In<sub>5</sub>Ga<sub>3</sub>Te<sub>8</sub> (#5), -0.8% biaxial strain in the (100) plane; GGA-PBEsol; lattice constant a 11.61 Å; lattice constant b 6.905 Å; lattice constant c 11.57 Å; density 6.459 g/cm³; mean distance to the nearest neighbour 2.805 Å; shortest distance from In to its first shell of neighbours 2.801 Å
WMoSSe<sub>3</sub> (#156); rev-vdW-DF2; lattice constant a 3.267 Å; lattice constant c 12.89 Å; density 7.647 g/cm³; mean distance to the nearest neighbour 2.500 Å; shortest distance from S to its first shell of neighbours 2.430 Å; longest distance from S to its first shell of neighbours 2.430 Å
HfMoSe4 (P-3m1), +1.5% biaxial strain in the (0001) plane; PBE+D3(BJ); lattice constant a 3.508 Å; lattice constant c 25.17 Å; density 7.307 g/cm³; mean distance to the nearest neighbour 2.617 Å; shortest distance from Mo to its first shell of neighbours 2.578 Å; longest distance from Mo to its first shell of neighbours 2.582 Å
BaCaTi<sub>2</sub>O<sub>6</sub> (#44); GGA-PBE; lattice constant a 5.629 Å; lattice constant b 7.831 Å; lattice constant c 5.774 Å; density 4.817 g/cm³; mean distance to the nearest neighbour 2.012 Å; shortest distance from Ti to its first shell of neighbours 1.849 Å